First-principles data

## α-quartz SiO2 (No. 154), Si-site C complexed with Si-site Mg, most stable geometry for each charge state
HSE06 results
remark: the supercell may bias an open shell's anisotropy; not checked against measurements
strain derivative of the defect formation energy, dE_f/dε, for biaxial tension in the (001) plane, q = -1, E_F at the VBM: -83 meV/%
lowest slope of formation energy vs. tensile strain among defect orientations, uniaxial stress along [100], charge -1, Fermi level at the valence band maximum: -57 meV/%
formation energy change per unit tensile strain under [100] uniaxial stress, highest value over orientations, q = -1, E_F at the valence band maximum: -17 meV/%

## monoclinic Ga2O3, Ga-site Sn complexed with Ga-site Zn, most stable geometry for each charge state
HSE06 results
remark: the supercell may bias an open shell's anisotropy; not checked against measurements
strain derivative of the defect formation energy, dE_f/dε, for biaxial tension in the (001) plane, q = +1, E_F at the VBM: -150 meV/%
formation energy change per unit tensile strain under [100] uniaxial stress, q = +1, E_F at the valence band maximum: -19 meV/%

## baddeleyite (ZrO2), Zr-site La complexed with Zr-site Ta, most stable geometry for each charge state
r2SCAN results
remark: the supercell may bias an open shell's anisotropy; not checked against measurements
strain derivative of the defect formation energy, dE_f/dε, for biaxial tension in the (001) plane, q = -1, E_F at the VBM: -210 meV/%
formation energy change per unit tensile strain under [100] uniaxial stress, q = -1, E_F at the valence band maximum: -97 meV/%

## rhombohedral LaAlO3, O-site F complexed with a La monovacancy, most stable geometry for each charge state
DD-r²SCAN results
remark: rough, as the host's stress is far from linear; the supercell may bias an open shell's anisotropy; not checked against measurements
rate of change of formation energy with (001) in-plane biaxial tensile strain at charge 0: -17 meV/%
minimum ∂E_form/∂ε over orientations, uniaxial tension along [100] with lateral relaxation, charge state 0: -12 meV/%
highest slope of formation energy vs. tensile strain among defect orientations, uniaxial stress along [100], charge 0: 12 meV/%